Simulation summary

We ran r²SCAN on the Mg-W-Pt-Sn compound Mg32WPt16Sn15 (space group Fmm2, No. 42) and found that its largest atomic moment is 1.47 μB and its magnetisation is 0.04 T.
When calcium magnesium tin oxide (Ca7Mg24SnO32) (space group Fmmm, No. 69) is calculated with r²SCAN0, the magnetic moment is 0.00 μB per atom.
When Ga4As3P (space group P-43m, No. 215) is calculated with r²SCAN, the shear modulus is 50 GPa and the Young's modulus is 123 GPa.
We ran r²SCAN+rVV10 on lithium thallium tin telluride (Li2Tl2SnTe4) (space group Fmm2, No. 42) and found that its shear modulus is 14 GPa and its Young's modulus is 35 GPa.
We ran evGW0 on BaGe2P2 (space group P42mc, No. 105) and found that its computed band gap is 1.39 eV.
We ran r²SCAN on Ni3O2(O2)3 (space group R-3, No. 148) and found that its formation energy is -0.55 eV per atom.
We ran the study of a defect in DD-RSH-CAM (with r²SCAN+rVV10's lattice and size correction) on a H interstitial defect (H_i) in N2S3O (space group Cc, No. 9) and found that its formation energy of interstitial H⁺ at the valence-band top, from H2 gas, by DD-RSH-CAM is -1.57 eV.
When the (001) surface plane of barium calcium iron nitride (BaCaFeN2) (space group C2/m, No. 12) is calculated with r²SCAN, the ionization energy is 1.38 eV.
We ran r²SCAN+rVV10 on tantalum nickel silicide (TaNiSi) (space group Pnma, No. 62) and found that its shear modulus is 110 GPa and its Young's modulus is 287 GPa.
We ran r²SCAN on the (10-14) surface plane of CaZr(BO3)2 (calcium zirconium borate) (space group R-3, No. 148) and found that its surface energy is 0.94 J/m².
When the Ir-In compound Ir7In (space group Fm-3m, No. 225) is calculated with r²SCAN, the shear modulus is 181 GPa and the Young's modulus is 458 GPa.
We ran r²SCAN on the (111) surface plane of scandium vanadium iridium boride (Sc2VIr5B2) (space group P4/mbm, No. 127) and found that its surface energy is 2.40 J/m².